Formula, System, Theory, Remark, Result
gaseous IrH2⁻, "singlet, anion of: iridium dihydride", PBE0-D3(BJ)//ωB97X-D3(BJ), a ground state's spin is unsure, S–T gap E_triplet − E_singlet (without ZPVE) 0.16 eV
"surface-fluorinated α-Al2O3(0001), 15.3 F nm⁻²", "reaction AlI* + 2 F* → Al vacancy + AlF2I(g) at a top Al atom (originally bonded to 3 O and 3 F), 1.37 nm² surface cell", RPBE//r2SCAN+rVV10, not checked against measurements, E_des of the etch product 0.63 eV